Al3Sc [Pm-3m], L1_2, 4 GPa constant pressure, tensile load along [100], other stress components relaxed, stress and strain referenced to the state under pressure by r²SCAN (remark: past the first instability in r2SCAN) -> distance between the Al-Al neighbours that the load stretches most (at 15% tensile strain) 3.041 Å, distance between the Al-Al neighbours that the load stretches most (at 17.5% tensile strain) 3.075 Å, distance between the Al-Al neighbours that the load stretches most (at 20% tensile strain) 3.111 Å, distance between the Al-Al neighbours that the load stretches most (at 22.5% tensile strain) 3.148 Å, distance between the Al-Al neighbours that the load stretches most (at 25% tensile strain) 3.185 Å, distance between the Al-Al neighbours that the load stretches most (at 27.5% tensile strain) 3.221 Å